Simulation summary

r2SCAN+rVV10 run on monoclinic V2Se9 (C2/c, No. 15) finished: second-order elastic constant C11 = 50.6 GPa, second-order elastic constant C12 = 10.5 GPa, second-order elastic constant C13 = 14.7 GPa, second-order elastic constant C22 = 28.2 GPa, second-order elastic constant C23 = 9.3 GPa, second-order elastic constant C33 = 48.9 GPa